Simulation summary

formula  case  theory  remark  shortest distance from the molecule's Ru to the surface's H [Å]  net Bader charge of the adsorbed molecule [e]
amorphous Al$_{2}$O$_{3}$ with 7.2×10¹⁴ OH/cm²  bis(cyclopentadienyl)ruthenium adsorbed, surface cell area 1.11 nm²  r2SCAN+rVV10  one patch of a glass that a learned potential made; the slab has a lower form  2.82  0.02